Simulation summary

According to r2SCAN+rVV10, TlPrTe2 [R-3m, #166] has an atomic volume of 36.4 Å^3/atom.
At the r²SCAN level, Ti3SiC2 [P63/mmc, #194] (evaluated at temperature T = 300 K) shows a median heat-carrier MFP of 81 nm, a median group speed of heat-conducting phonon modes of 5.0 km/s and a median relaxation time τ of the heat carriers of 14 ps.
According to r2SCAN+U, BaCe2O4 [Pnma, #62] has an average frequency weighted by the Ba partial VDOS of 99 cm⁻¹, an average frequency weighted by the Ce partial VDOS of 137 cm⁻¹ and an average frequency weighted by the O partial VDOS of 305 cm⁻¹.
At the r²SCAN level, Ba4LaTiNb3O15 [P3m1] (remark: has imaginary modes; without LO-TO splitting) shows a maximum zone-center phonon frequency (no LO-TO splitting) of 853 cm⁻¹.
According to r2SCAN+rVV10 and r2SCAN, HgZn2Te3 [Cc, #9] has an elastic constant C44 of 17.8 GPa, an elastic constant C55 of 17.6 GPa, an elastic constant C66 of 23.2 GPa, an elastic constant C15 of 7.5 GPa, an elastic constant C25 of -7.3 GPa and an elastic constant C35 of 0.3 GPa.
At the r²SCAN level, Rh2Si [Pnma] shows a Tc with μ* = 0.10 of 2.0 K and a Tc with μ* = 0.16 of 0.57 K.
At the r2SCAN with spin–orbit coupling level, holes in CH4LiO3P [P21/c] (remark: The holes are so heavy that they may hop rather than move in bands, which the calculation assumes) shows an absolute Seebeck coefficient S(T = 900 K) at doping level N = 1e+18 cm⁻³ of 815 uV/K, an absolute Seebeck coefficient S(T = 900 K) at doping level N = 1e+19 cm⁻³ of 616 uV/K, an absolute Seebeck coefficient S(T = 900 K) at doping level N = 1e+20 cm⁻³ of 418 uV/K and an absolute Seebeck coefficient S(T = 900 K) at doping level N = 1e+21 cm⁻³ of 219 uV/K.
At the HSE06 with spin–orbit coupling level, hole carriers in Ba2In2O5 [P4/mmm, #123] shows an absolute Seebeck coefficient S(T = 600 K) at doping level N = 1e+18 cm⁻³ of 654 uV/K, an absolute Seebeck coefficient S(T = 600 K) at doping level N = 1e+19 cm⁻³ of 456 uV/K, an absolute Seebeck coefficient S(T = 600 K) at doping level N = 1e+20 cm⁻³ of 259 uV/K and an absolute Seebeck coefficient S(T = 600 K) at doping level N = 1e+21 cm⁻³ of 84 uV/K.
At the r²SCAN level, YAl3O6 [C2/c, #15] shows a low-frequency dielectric constant of 10.7.
According to r2SCAN with spin–orbit coupling, hole carriers in YBO3 [Cmcm, #63] has an absolute Seebeck coefficient S(T = 900 K) at doping level N = 1e+18 cm⁻³ of 805 uV/K, an absolute Seebeck coefficient S(T = 900 K) at doping level N = 1e+19 cm⁻³ of 607 uV/K, an absolute Seebeck coefficient S(T = 900 K) at doping level N = 1e+20 cm⁻³ of 408 uV/K and an absolute Seebeck coefficient S(T = 900 K) at doping level N = 1e+21 cm⁻³ of 209 uV/K.
According to r²SCAN, La(CO3)F [P-62m, #189] (remark: has imaginary modes) has a largest imaginary phonon frequency of -38 cm⁻¹, a maximum phonon frequency of 1601 cm⁻¹ and a frequency of the highest longitudinal optical (LO) mode at the Γ point of 1596 cm⁻¹.
At the r2SCAN with spin–orbit coupling level, electrons in InAl2As3 [Cc] shows a maximum PF/τ at 300 K of 14 ×10¹⁰ W/(m K² s), a maximum PF/τ at 600 K of 45 ×10¹⁰ W/(m K² s) and a maximum PF/τ at 900 K of 85 ×10¹⁰ W/(m K² s).
At the r²SCAN level, La3ScS6 [Pnnm, #58] shows a position of the strongest infrared absorption band of 191 cm⁻¹, a highest infrared intensity among the vibrational modes of 1514 km/mol, a total intensity of the IR-active modes of 6380 km/mol and a largest ωLO among the polar modes of 396 cm⁻¹.
At the r²SCAN level, CaNi2Zn3 [P6/mmm] shows a phonon cutoff energy of 34 meV.
According to r²SCAN, Ba2HfO2S2 [I4/mmm, #139] has an electron Fröhlich coupling constant of 2.89, a stabilisation energy of the electron polaron of 129 meV, a m*_pol (electron) of 1.3 m₀, a Fröhlich α (holes) of 2.89, a hole polaron binding energy of 127 meV and a m* (hole polaron) of 1.3 m₀.
At the HSE06 with spin–orbit coupling level, hole carriers in fluoro-tremolite Ca2Mg5Si8O22F2 shows an absolute Seebeck coefficient S(T = 600 K) at doping level N = 1e+18 cm⁻³ of 739 uV/K, an absolute Seebeck coefficient S(T = 600 K) at doping level N = 1e+19 cm⁻³ of 541 uV/K, an absolute Seebeck coefficient S(T = 600 K) at doping level N = 1e+20 cm⁻³ of 342 uV/K and an absolute Seebeck coefficient S(T = 600 K) at doping level N = 1e+21 cm⁻³ of 143 uV/K.